HISS gives a B interstitial in zinc-blende SiGe [F4̄3m, #216] (atomically ordered alloy, net magnetization 0 μB/cell (q = +1), 1 μB/cell (q = 0), metastable structure at q = +1) (remark: one charge is never the lowest (negative U); such values missed their lab check) an emission width at 0 K (hole capture at charge 0) of 0.15 eV.

rev-vdW-DF2 gives the bond scission of adsorbed SiF₃ that gives SiF₂* and F* on iridium (211) a F-Si distance in the transition state (breaking bond) of 2.42 Å, a magnitude of the transition state's imaginary frequency (rigid slab) of 134 cm-1, a net Bader charge on the adsorbate in the transition state of 0.13 e and a zero-point correction to the forward barrier of -0.03 eV.

DD-r²SCAN gives a Bi-on-Si substitution in beta-silicon nitride (overall spin moment 1 μB when the defect charge is 0, 0 μB when it is -1, metastable arrangement when it is -1) (remark: one charge is never the lowest (negative U)) a transition level above valence band (0/-1) of 3.36 eV and a transition level below conduction band (0/-1) of 3.59 eV.

PBEsol ΔSCF on r²SCAN+rVV10 geometries predicts that a surface Hf atom (bonded to 6 O, and to O of the adsorbate; 1.6 Å below the adsorbate-free surface's top heavy atom; one of 3 alike) beside intact adsorbed Mo(CO)6 on hydroxylated monoclinic HfO2(-111), with 2.3 terminal OH and 2.3 bridging OH per nm² (coverage 0.76 per nm²) (remark: its lab check passed, but had no case like this; a bond of the surface opens; less sure for a transition metal in a compound) has a core-level Hf 4f7/2 binding-energy shift (relative to the substrate's own line) of 0.07 eV.

LAK on r²SCAN geometries gives an O atom (bonded to 3 In and 1 Ga at 1.98 to 2.34 Å) in non-crystalline InGaZnO₄ formed by cooling at 3 kelvin per picosecond (undefected host, quenched structure no. 5) (remark: such values missed their lab check; a learned potential made the glass) a quadrupole coupling C_Q of ¹⁷O of -2.61 MHz.

r²SCAN predicts that an O atom (bonded to 1 In and 2 Ga; to 2 In and 2 Ga without the defect; 3.33 Å from the defect) at interstitial H (charge -1; as a hydroxyl; nearest metals In at 2.6 Å, In at 2.8 Å, Ga at 2.9 Å, Ga at 3.0 Å and Ga at 3.4 Å) in amorphous In-Ga mixed oxide with a molar In-to-Ga ratio of 1:2 (remark: not checked against measurements; a learned potential made the glass; metals trap two of the electrons, and in HSE06 such forms are almost never as stable as charge +1; without the cell's charged background, about 0.2 eV higher per unit of positive charge; with the core hole its sign may differ) has an initial-state O 1s binding-energy shift (relative to its element's mean in the defect-free film) of -0.40 eV and an initial-state O 1s binding-energy shift (relative to the same atom without the defect) of -0.41 eV.

harmonic transition-state theory on rev-vdW-DF2 gives the Langmuir–Hinshelwood step Mo(OH)* + H* → Mo* + H₂O* on Si-terminated tetragonal MoSi₂(112) (remark: this method missed its lab check on barriers; the saddle is only one stage's, and another may be higher; DFT didn't follow the whole path) a log10 of the forward rate constant in s⁻¹ (200 °C, per site at unit coverages) of -5.0, a log10 of the forward rate constant in s⁻¹ (300 °C, per site at unit coverages) of -1.9, a log10 of the forward rate constant in s⁻¹ (400 °C, per site at unit coverages) of 0.2 and a log10 of the backward rate constant in s⁻¹ (300 °C, per site at unit coverages) of 12.9.

harmonic transition-state theory on r²SCAN+rVV10//rev-vdW-DF2 predicts that the reaction SiI3N(CH3)2* → N(CH3)2* + SiI3* on Si-terminated ZrSi2(021) (axes c < a < b) (remark: the same calculation in rev-vdW-DF2 missed its lab check on barriers; the path may rise further; only an estimate, as no saddle converged) has a log10 of the forward rate constant in s⁻¹ (200 °C) of 11.2, a log10 of the forward rate constant in s⁻¹ (300 °C) of 11.3, a log10 of the forward rate constant in s⁻¹ (400 °C) of 11.4, a log10 of the backward rate constant in s⁻¹ (300 °C, per site at unit coverages) of -1.2 and a log10 of the reaction probability per collision from the gas (300 °C) of 0.0.